{"formula": "Cs2 Ni1 Rh2 S4 (110)", "sg": "No. 69", "case": "10.1 Å film", "xc": "PBEsol", "net magnetic moment [μB/atom]": 0.00}